Formula & System & Theory & Remark & Result \\
\hline
Ni substituting for W at the coincidence interface of tetragonal WSi$_2$(110) with Ti-terminated TiN(111) & one solute atom per 0.71 nm², with TiN strained 1.2% and 0.4% to fit a 4:9 surface-cell match at 0.2° rotation & RPBE & not checked against measurements; an idealized interface, with no sites tried inside the TiN & energy of the solute at its most stable segregation site minus that on a substitutional site in bulk WSi$_2$ -2.07 eV \\
Ni substituting for W at the (211) twin boundary in C11b WSi2 & substituting on the most open W site, one solute atom per 0.85 nm² & r²SCAN & not checked against measurements & energy change on moving the solute from a substitutional site in bulk WSi$_2$ to the segregation site -0.43 eV \\